Calculated properties

PBEsol run on zinc-blende aluminium antimonide finished: theoretical band gap = 1.13 eV; vs experiment: band gap 1.6 eV (sphalerite, 298 K)
PBEsol run on BiSbSe3, 2D slab finished: theoretical band gap = 0.59 eV
HSE03 run on SnGeBi2Te5 [R3m, #160] finished: theoretical band gap = 0.38 eV
HSE06 run on HfZrO4 [Pc], at 7.5 GPa finished: theoretical band gap = 5.80 eV